{"compound": "amorphous GaZnO_x (Ga/Zn = 1/2)", "system": "Zn atom (neighbours O at 1.97, 2.02, 2.13 and 2.24 Å; H at 1.64 Å; nearest metal Zn at 2.57 Å; 1.64 Å from the defect) at interstitial H (charge -1; as H on metal; nearest metals Zn at 1.6 Å, Zn at 1.7 Å, Zn at 2.3 Å, Zn at 2.5 Å and Ga at 2.9 Å)", "method": "LAK ΔSCF on r²SCAN geometries", "remark": "not checked against measurements; a learned potential made the glass; usually not the lowest form at this charge; without the cell's charged background, about 0.2 eV higher per unit of positive charge", "Zn 2p binding energy relative to the average for zinc in the defect-free film [eV]": -0.14}
{"compound": "a-Al2O3/a-InGa3Zn2O8 stack", "system": "Zn atom (bonded to 5 O at 1.99 to 2.19 Å; 1.2 Å from the defect's centre; 0.9 Å into the amorphous InGa3Zn2O8 from the interface) at a Ga vacancy with added H (charge 0; 1.5 Å into the amorphous InGa3Zn2O8 from the interface) in a stack", "method": "r²SCAN ΔSCF on HSE06 geometries", "remark": "atoms' shifts narrowly missed their lab check; one small model of the interface; includes a wider rearrangement of the stack; atoms move off their sites", "core-level shift (CLS) of Zn 2p from its mean binding energy inside the pristine (defect-free) amorphous InGa3Zn2O8 [eV]": 0.29}
{"compound": "amorphous InZnO_x (In/Zn = 1/3)", "system": "Zn atom (with a share of the trapped electrons; neighbours O at 2.00, 2.09 and 2.14 Å; nearest metal Zn at 2.47 Å; 1.85 Å from the defect) at an O vacancy holding one H (charge -1; as H on metal; the missing O was bonded to 1 In and 3 Zn; nearest metals Zn at 1.5 Å, Zn at 1.9 Å, In at 2.2 Å, Zn at 2.7 Å and Zn at 2.9 Å)", "method": "r²SCAN ΔSCF", "remark": "not checked against measurements; a learned potential made the glass; it may ionize in a larger cell; metals trap two of the electrons, and in HSE06 such forms are almost never as stable as charge +1; without the cell's charged background, about 0.2 eV higher per unit of positive charge", "Zn 2p binding energy relative to the average for zinc in the defect-free film [eV]": 0.12}
{"compound": "amorphous In-Ga-Zn oxide (In:Ga:Zn = 1:3:6)", "system": "Zn atom (with a share of the trapped electrons; neighbours O at 1.93, 2.04 and 2.06 Å; nearest metal Ga at 2.53 Å; 1.64 Å from the defect) at an O vacancy (charge 0; the missing O was bonded to 1 Ga and 3 Zn; nearest metals Ga at 1.6 Å, Zn at 1.6 Å, Zn at 2.1 Å, Zn at 2.4 Å and Ga at 3.4 Å)", "method": "HSE06 ΔSCF on r²SCAN geometries", "remark": "not checked against measurements; a learned potential made the glass", "Zn 2p binding energy relative to the average for zinc in the defect-free film [eV]": 0.02}
{"compound": "amorphous In-Zn oxide (In:Zn = 1:2)", "system": "Zn atom (neighbours O at 1.95, 1.96, 1.99 and 1.99 Å; nearest metal Zn at 2.91 Å), defect-free, quenched sample 7", "method": "LAK ΔSCF on r²SCAN geometries", "remark": "not checked against measurements; a learned potential made the glass", "Zn 2p binding energy relative to the average for zinc in the defect-free film [eV]": -0.17}
{"compound": "amorphous mixed oxide of indium, gallium and zinc in the atomic proportions 3:1:1", "system": "Zn atom (with a share of the trapped electrons; neighbours O at 1.91, 1.97 and 2.05 Å; nearest metal In at 2.52 Å; 4.36 Å from the defect) at interstitial H (charge -1; as a hydroxyl; nearest metals In at 2.4 Å, In at 2.7 Å, In at 2.7 Å, In at 3.0 Å and Ga at 3.2 Å)", "method": "r²SCAN ΔSCF", "remark": "not checked against measurements; a learned potential made the glass; the structure isn't a minimum in HSE06; it may ionize in a larger cell; metals trap two of the electrons, and in HSE06 such forms are almost never as stable as charge +1; without the cell's charged background, about 0.2 eV higher per unit of positive charge", "Zn 2p binding energy relative to the average for zinc in the defect-free film [eV]": -0.34}
{"compound": "zinc-blende ZnS", "system": "complex of silver incorporated on the zinc sublattice and a sulfur monovacancy, charge +1, atom: Zn with 3 S at 2.24 to 2.26 Å, 2.9 Å from the defect", "method": "r²SCAN ΔSCF", "remark": "such values missed their lab check, which had only other elements", "Zn 2p core-level shift relative to the perfect crystal [eV]": 1.07, "Zn 2p initial-state CLS vs. defect-free bulk [eV]": 1.05, "final-state contribution to the Zn 2p core-level shift relative to the perfect crystal [eV]": 0.02}
{"compound": "amorphous mixed oxide of indium, gallium and zinc in the atomic proportions 5:1:3", "system": "Zn atom (with a share of the trapped electrons; neighbours O at 2.02, 2.02 and 2.04 Å; nearest metal In at 2.75 Å; 1.69 Å from the defect) at an O vacancy (charge 0; the missing O was bonded to 3 In and 1 Zn; nearest metals Zn at 1.7 Å, In at 2.0 Å, In at 2.2 Å, In at 2.8 Å and Zn at 3.0 Å)", "method": "HSE06 ΔSCF on r²SCAN geometries", "remark": "not checked against measurements; a learned potential made the glass; it may ionize in a larger cell", "Zn 2p binding energy relative to the average for zinc in the defect-free film [eV]": -0.25}
{"compound": "amorphous InZnO_x (In/Zn = 1/5)", "system": "Zn atom (with a share of the trapped electrons; neighbours O at 1.94, 1.97 and 2.01 Å; nearest metal In at 2.50 Å; 3.86 Å from the defect) at interstitial H (charge -1; as a hydroxyl; nearest metals Zn at 2.5 Å, Zn at 2.6 Å, Zn at 2.6 Å, Zn at 2.7 Å and In at 2.7 Å)", "method": "r²SCAN ΔSCF", "remark": "not checked against measurements; a learned potential made the glass; it may ionize in a larger cell; metals trap two of the electrons, and in HSE06 such forms are almost never as stable as charge +1; includes a lasting rearrangement of the glass; without the cell's charged background, about 0.2 eV higher per unit of positive charge", "Zn 2p binding energy relative to the average for zinc in the defect-free film [eV]": -0.13}
{"compound": "amorphous InZnO_x (In/Zn = 1/1)", "system": "Zn atom (neighbours O at 1.89, 1.93, 1.99 and 2.07 Å; nearest metal Zn at 2.82 Å; 2.58 Å from the defect) at interstitial H (charge +1; as a hydroxyl; nearest metals Zn at 2.3 Å, Zn at 2.3 Å, Zn at 2.6 Å, Zn at 2.9 Å and In at 3.0 Å)", "method": "HSE06 ΔSCF on r²SCAN geometries", "remark": "not checked against measurements; a learned potential made the glass; without the cell's charged background, about 0.2 eV higher per unit of positive charge", "Zn 2p binding energy relative to the average for zinc in the defect-free film [eV]": 0.25}
{"compound": "amorphous mixed oxide of indium, gallium and zinc in the atomic proportions 3:2:1", "system": "Zn atom (neighbours O at 1.90, 2.05 and 2.08 Å; H at 1.66 Å; nearest metal Zn at 2.81 Å; 1.66 Å from the defect) at an O vacancy holding one H (charge -1; as H on metal; the missing O was bonded to 1 In, 1 Ga and 1 Zn; nearest metals In at 1.9 Å, Ga at 2.0 Å, Zn at 2.4 Å, In at 2.5 Å and Ga at 3.0 Å)", "method": "HSE06 ΔSCF on r²SCAN geometries", "remark": "not checked against measurements; a learned potential made the glass; it may ionize in a larger cell; metals trap two of the electrons, and in HSE06 such forms are almost never as stable as charge +1; includes a lasting rearrangement of the glass; without the cell's charged background, about 0.2 eV higher per unit of positive charge", "Zn 2p binding energy relative to the average for zinc in the defect-free film [eV]": 0.42}
{"compound": "amorphous mixed oxide of indium, gallium and zinc in the atomic proportions 2:1:3", "system": "Zn atom (with a share of the trapped electrons; neighbours O at 1.95, 2.04 and 2.11 Å; nearest metal In at 2.71 Å; 4.38 Å from the defect) at an O vacancy holding one H (charge -1; as H on metal; the missing O was bonded to 2 In and 1 Ga; nearest metals Ga at 2.0 Å, In at 2.4 Å, In at 2.4 Å, Zn at 3.1 Å and Ga at 3.1 Å)", "method": "r²SCAN ΔSCF", "remark": "not checked against measurements; a learned potential made the glass; it may ionize in a larger cell; metals trap two of the electrons, and in HSE06 such forms are almost never as stable as charge +1; includes a lasting rearrangement of the glass; without the cell's charged background, about 0.2 eV higher per unit of positive charge", "Zn 2p binding energy relative to the average for zinc in the defect-free film [eV]": -0.01}
{"compound": "amorphous Al2O3 on amorphous InGaZn4O7", "system": "Zn atom (bonded to 3 O at 1.91 to 1.97 Å and 1 F at 2.07 Å; bonded to the added F; 1.5 Å into the amorphous InGaZn4O7 from the interface) at an O vacancy with added F (charge +1; 0.3 Å into the amorphous Al2O3 from the interface) in a stack", "method": "HSE06 ΔSCF", "remark": "atoms' shifts narrowly missed their lab check; one small model of the interface", "ΔE_B(Zn 2p) relative to the same atom in the defect-free system [eV]": 0.53}
{"compound": "amorphous mixed oxide of indium, gallium and zinc in the atomic proportions 1:1:2", "system": "nearest metal to an H on metal at an O vacancy holding two H (charge +2)", "method": "LAK ΔSCF on r²SCAN geometries", "remark": "not checked against measurements; a learned potential made the glass; without the cell's charged background, about 0.2 eV higher per unit of positive charge; some sites include a lasting rearrangement of the glass", "Zn 2p BE shift vs. the defect-free film's Zn mean (average of 6 Zn sites) [eV]": 0.37, "minimum Zn 2p core-level binding-energy shift over 6 Zn sites (relative to the Zn mean in the defect-free film) [eV]": -0.04, "Zn 2p core-level binding energy shift relative to the Zn average in the defect-free film (maximum over 6 sites where the atom is Zn) [eV]": 0.57}
{"compound": "amorphous In-Ga-Zn oxide (In:Ga:Zn = 3:1:2)", "system": "Zn atom (neighbours O at 1.91, 1.91 and 2.01 Å; H at 1.70 Å; nearest metal In at 2.97 Å; 1.7 Å from the defect) at interstitial H (charge -1; as H on metal; nearest metals Zn at 1.7 Å, In at 1.9 Å, In at 2.2 Å, In at 2.8 Å and In at 3.2 Å)", "method": "LAK ΔSCF on r²SCAN geometries", "remark": "not checked against measurements; a learned potential made the glass; usually not the lowest form at this charge; without the cell's charged background, about 0.2 eV higher per unit of positive charge", "Zn 2p binding energy relative to the average for zinc in the defect-free film [eV]": 0.19}
{"compound": "amorphous InZnO_x (In/Zn = 2/1)", "system": "Zn atom (neighbours O at 1.93, 1.94 and 2.06 Å; H at 1.74 Å; nearest metal Zn at 2.85 Å; 1.74 Å from the defect) at interstitial H (charge -1; as H on metal; nearest metals Zn at 1.7 Å, In at 1.9 Å, Zn at 2.8 Å, Zn at 3.0 Å and Zn at 3.4 Å)", "method": "LAK ΔSCF on r²SCAN geometries", "remark": "not checked against measurements; a learned potential made the glass; usually not the lowest form at this charge; includes a lasting rearrangement of the glass; without the cell's charged background, about 0.2 eV higher per unit of positive charge", "Zn 2p binding energy relative to the average for zinc in the defect-free film [eV]": 0.42}